At the r2SCAN+rVV10 and r2SCAN level, ScCuTe2 [R3m, rhombohedral] shows a square of the largest thickness-shear coupling factor k of 2.5 %, a largest effective e31 of a substrate-clamped film of 0.51 C/m² and a maximum thin-film energy harvesting figure of merit of 1.3 GPa.
At the DFT (r2SCAN) level, Be2SeS [P-4m2, tetragonal] shows a square of the largest thickness-shear coupling factor k of 1.3 %, a largest effective e31 of a substrate-clamped film of 0.26 C/m² and a maximum thin-film energy harvesting figure of merit of 1.1 GPa.
According to DFT (r2SCAN), Ge5Si11 [P1, triclinic] has a square of the largest thickness-shear coupling factor k of 0.0 %, a largest effective e31 of a substrate-clamped film of 0.00 C/m² and a maximum thin-film energy harvesting figure of merit of 0 GPa.
According to r2SCAN+rVV10 and r2SCAN, BaSb [P-6m2, hexagonal] has a square of the largest thickness-shear coupling factor k of 0.7 %, a largest effective e31 of a substrate-clamped film of 0.13 C/m² and a maximum thin-film energy harvesting figure of merit of 0.2 GPa.
At the r2SCAN+rVV10 and r2SCAN level, ZnHgTe2 [Pmc2_1, orthorhombic] shows a square of the largest thickness-shear coupling factor k of 0.2 %, a largest effective e31 of a substrate-clamped film of 0.14 C/m² and a maximum thin-film energy harvesting figure of merit of 0.15 GPa.
At the r2SCAN+rVV10 and r2SCAN level, AlLa3Se6 [Cmc2_1, orthorhombic] shows a square of the largest thickness-shear coupling factor k of 0.1 %, a largest effective e31 of a substrate-clamped film of 0.13 C/m² and a maximum thin-film energy harvesting figure of merit of 0.14 GPa.
At the DFT (r2SCAN) level, LiK2BO3 [C2, monoclinic] shows a square of the largest thickness-shear coupling factor k of 1.5 %, a largest effective e31 of a substrate-clamped film of 0.20 C/m² and a maximum thin-film energy harvesting figure of merit of 0.53 GPa.
At the DFT (r2SCAN) level, Al2Ag2SeS3 [C2, monoclinic] shows a square of the largest thickness-shear coupling factor k of 5.9 %, a largest effective e31 of a substrate-clamped film of 0.37 C/m² and a maximum thin-film energy harvesting figure of merit of 1.9 GPa.